Calculated properties

crystal  system  functional  remark  vertical ionization energy [eV]  adiabatic IE [eV]
gaseous Bi(NH2)3  name: triamidobismuth  B2GP-PLYP-D3(BJ)//ωB97X-D3(BJ)  not checked against measurements  8.39  8.12